First-principles data

TaNb₃C₂Se₄ in No. 8 by DFT-LDA (remark: doubtful: it includes the strain energy of another functional's geometry) => energy of mixing ΔE_mix (reference states: Nb₂CSe₂ and Ta₂CSe₂, both in space group R3̄m) -1.869 meV atom⁻¹
TaNbCSe₂ in No. 12 by r²SCAN+D3(BJ)+SOC (remark: doubtful: it includes the strain energy of another functional's geometry) => energy of mixing ΔE_mix (reference states: Nb₂CSe₂ and Ta₂CSe₂, both in space group R3̄m) -1.915 meV atom⁻¹